hybrid DFT (HSE06) run on ordered Sr₀.₅Ca₀.₅ScAsO in Pm finished: calculated smallest direct gap = 0.728 eV
DFT-LDA run on ordered Sr₀.₅Ca₀.₅SnO₃ in Imm2, on the lattice of SrPbSn2O6 finished: calculated smallest direct gap = 1.851 eV